Calculated properties

cubic Nb8TaAl3Mo4 (Pm-3m) was studied in PET-OMat-S (machine-learned potential), where its incompressibility equals 173 GPa.

P substituting for Te (next to 3 Be and 1 Zn) in Be3HgZn2Te6 (P3m1) (1 in 18) was studied in r²SCAN, where its substitution energy E_sub equals 1.17 eV.

The (10-10) surface of PdRuF6 (R-3) (5.8 Å film) was studied in GGA-PBEsol, where its maximum local spin moment equals 1.494 μB.

KRb3Cl8F4 (I4/mmm) was studied in GGA-PBEsol, where its formation energy per atom equals -1.43 eV per atom.

Within GGA-PBEsol, the (11-20) surface of BaMgAu2Al2 (P-3m1) (4.5 Å film) is found to have a surface energy σ of 0.92 J/m2.

Within HSE03, aluminum-site tin (Sn(Al)) in tetragonal MgY2Al (P4/mmm) (substitution level 1/8) is found to have a N(E) within ~0.4 eV of EF of 0.572 states/eV per atom.

Within HSE06, a thin (001)-oriented layer of Y3Sc2 (approximately 8 Å in thickness, {11-21}-oriented in the parent hexagonal frame, lanthanum in place of the outermost scandium) is found to have a N(E) within ~0.2 eV of EF of 1.146 states/eV per atom.

monoclinic La4Zr3ScBi2Sb2 (C2) was studied in r²SCAN, where its N(E) within ~0.4 eV of EF equals 1.222 states/eV per atom.